Calculated properties

BaSrAg2PSb (space group Imm2) by SevenNet-0 (machine-learned potential) (remark: without LO-TO splitting) -> highest zone-center phonon 188 cm-1